According to TM, intermetallic ZrNi2In (Fm-3m) (lattice parameters set to TiNi2In values) has a near-Fermi-level density of states (DOS, window half-width ≈ 0.2 eV) of 0.752 states/eV per atom, a mean magnitude of the group velocity on the Fermi surface of 3.410 10⁵ m/s and a highest spin moment of any atom of 0.000 Bohr magnetons.

At the PBEsol level, NaPbTlBr6 (P312) shows an E_form of -0.97 eV/atom.

At the r2SCAN level, intermetallic CaAu5 (P6/mmm) shows a near-Fermi-level density of states (DOS, window half-width ≈ 0.2 eV) of 0.302 states/eV per atom, a Drude plasma energy ħω_p averaged over directions of 6.525 eV, a Drude plasma frequency for light polarized in the basal plane of 5.388 eV, an intraband plasma energy for polarisation parallel to the c axis of 8.347 eV, a direction-averaged ρλ of 12.58 10⁻¹⁶ Ω m² and a bulk resistivity × MFP, basal plane of 17.33 10⁻¹⁶ Ω m².

According to r2SCAN, intermetallic MgYPt4 (F-43m) (remark: without LO-TO splitting) has a top zone-centre optical mode of 248 cm-1.

According to PBEsol, Nb2Ta3 (C2/m) has a near-Fermi-level density of states (DOS, window half-width ≈ 0.2 eV) of 1.409 states/eV per atom.

At the r2SCAN level, Ba2Ca2Sb2O (I4/mmm) shows a V/N of 30.5 Å3/atom.

At the PBEsol on HSE06 bands + SOC level, BSi2P (I-42d) (uniaxial strain ∥ [100]: +1.2%) (remark: doubtful) shows an isotropically averaged electron mobility μ_e at 300 K of 925.7 cm² V⁻¹ s⁻¹, an electron mobility parallel to the applied stress at 300 K of 1340 cm² V⁻¹ s⁻¹, an electron mobility μ_e at 300 K averaged over directions normal to the stress axis of 718.4 cm² V⁻¹ s⁻¹, an isotropically averaged hole mobility (T = 300 K) of 918.0 cm² V⁻¹ s⁻¹, a μ_p (∥ stress, 300 K) of 890.8 cm² V⁻¹ s⁻¹ and a μ_p (⊥ stress, avg., 300 K) of 931.6 cm² V⁻¹ s⁻¹.

At the HSE06 level, calcium rhodium arsenide (Ca2Rh3As) (R-3m) (-1% (0001) biaxial strain) shows a computed band gap of 0.00 eV.

At the HSEsol level, hafnium titanium oxide (Hf2Ti2O) (P4/mmm) (uniaxial strain ∥ [110]: +2%) shows a V/N of 15.9 Å3/atom.

At the PBEsol+SOC level, intermetallic VRh (Cmmm) shows a near-Fermi-level density of states (DOS, window half-width ≈ 0.2 eV) of 0.786 states/eV per atom and a mean magnitude of the group velocity on the Fermi surface of 2.635 10⁵ m/s.

At the HSE06 level, intermetallic TaNb2Cr2Mo (Cmmm) ((010) biaxial strain, ε_∥ = +2.4%, ε_⊥ = 0) shows a lowest ω_opt(Γ) (< 0 if imaginary) of 74.67 cm-1.

At the PET-MAD-S 1.6 (machine-learned potential) level, ordered Mg0.75Cd0.25Te0.5S0.5 (Cmm2) shows a B_0 of 46 GPa.

At the r2SCAN+SOC level, Sn2GeSi (P3m1) shows a near-Fermi-level density of states (DOS, window half-width ≈ 0.2 eV) of 0.141 states/eV per atom.

At the r2SCAN level, Al6AsPS4 (C2/m) (on the lattice of Sc6AsPS4) shows a near-Fermi-level density of states (DOS, window half-width ≈ 0.4 eV) of 0.278 states/eV per atom.

At the PBEsol level, intermetallic MnCo2Sn3 (Cmmm) (-1% (100) biaxial strain) shows a computed band gap of 0.00 eV.

At the PET-OMat-S (machine-learned potential) level, ordered Na0.5Li0.5AuPbTe2 (P2) (uniaxial strain ∥ [100]: -3%) (remark: without LO-TO splitting) shows a top zone-centre optical mode of 197 cm-1.

At the HSE06+BSE level, ordered Sc0.25Ga0.25Al0.5N (Cmmm) (uniaxial strain ∥ [100]: +1.2%) shows a refractive index n at 589 nm with electron-hole interaction of 2.564.

According to r2SCAN, sodium indium selenide (NaInSe2) (P-3m1) (-2% (0001) biaxial strain) (remark: without LO-TO splitting) has a top zone-centre optical mode of 221 cm-1.

According to r2SCAN, ordered Cs0.25Rb0.75Br2 (Cm) has a computed band gap of 2.15 eV.

At the MACE-MPA-0 (machine-learned potential) level, ordered TiPtGe0.5Si0.5 (R3m) (-2% (0001) biaxial strain) shows a V/N of 17.2 Å3/atom.

According to HSE06, intermetallic Sr8RuRh3 (Pm-3m) has an E_form of 0.04 eV/atom.

According to r2SCAN, LaLuS2 (P4/mmm) has a V/N of 22.6 Å3/atom.

At the r2SCAN level, intermetallic CaLaRhCo (Amm2) (remark: doubtful: it relaxed to a cell whose proportions differ from the given one's by over 8%; without LO-TO splitting) shows a top zone-centre optical mode of 221 cm-1.

According to r2SCAN, Ba2MgCd3Ge4 (C222) (-0.5% biaxial strain in the (001) plane) (remark: doubtful) has a near-Fermi-level density of states (DOS, window half-width ≈ 0.2 eV) of 0.262 states/eV per atom.

At the LDA level, intermetallic MgPt2Sn (I4/mmm) shows a near-Fermi-level density of states (DOS, window half-width ≈ 0.2 eV) of 0.398 states/eV per atom, a mean magnitude of the group velocity on the Fermi surface of 8.747 10⁵ m/s, an elastic modulus C11 of 246.1 GPa, an elastic modulus C12 of 91.74 GPa, an elastic modulus C13 of 168.9 GPa and an elastic modulus C33 of 168.8 GPa.

According to EAM (force field), intermetallic CuAl5 (Pmmm) has a V/N of 15.9 Å3/atom.

According to PET-MAD-S 1.6 (machine-learned potential), cesium zinc iodide (CsZnI3) (Cmc21) (under an applied pressure of 1.5 GPa) has a V/N of 38.9 Å3/atom.

According to PBEsol, titanium tantalum niobium carbide (Ti3Ta2NbC6) (P-3m1) has a lowest ω_opt(Γ) (< 0 if imaginary) of 81.92 cm-1, a phonon-limited in-plane resistivity ρ_ab at 300 K of 15.89 μΩ-cm, a phonon-limited resistivity along the c axis at 300 K of 16.41 μΩ-cm, a λ_ep of 0.491 and an electron mean free path λ (300 K) of 6.689 nm.

According to GLLB-SC, Pb4HgZnTe6 (P3m1) has a computed band gap of 1.08 eV.

At the r2SCAN level, NbSi5C6 (P3m1) shows a V/N of 11.0 Å3/atom.

According to r2SCAN, gallium selenide (Ga2Se3) (I41md) (+1.2% (001) biaxial strain) has an ε_⊥ (normal to the (001) plane) of -0.561 %.

At the r2SCAN level, LaScNi2Sn2 (P-3m1) (at 2 GPa) (remark: without LO-TO splitting) shows a top zone-centre optical mode of 235 cm-1.